Simulation summary

Compound; System; Functional; Remark; Result
Al2O3 on Al0.25Ga0.75N(0001); "Ga atom (bonded to 3 N at 1.97 to 2.01 Å; 1.9 Å from the defect's centre; 5.9 Å into the Al0.25Ga0.75N from the interface at the Ga face (0001) of Al0.25Ga0.75N) at an N vacancy (charge 0; spin moment 1 μB; 6.1 Å into the Al0.25Ga0.75N from the interface at the N face (000-1) of Al0.25Ga0.75N) in a stack"; PBEsol ΔSCF on HSE06 geometries; "atoms' shifts narrowly missed their lab check; one small model of the interface; the glass has partly ordered"; "contribution of initial-state effects to the gallium 2p XPS shift compared with the same atom without the defect 0.07 eV; final-state term of ΔEB(Ga 2p) relative to the same atom in the defect-free model -0.51 eV"
GaAs; O(As)–O(As) complex, charge +2, atom: Ga with 2 O at 1.98 Å and 2 As at 2.56 Å, 2.0 Å from the defect; r2SCAN ΔSCF; "such values missed their lab check, which had only other elements; one k-point can split like atoms by about 0.3 eV"; "Ga 2p initial-state CLS vs. defect-free bulk 0.77 eV; final-state contribution to the Ga 2p core-level shift relative to the perfect crystal 0.38 eV"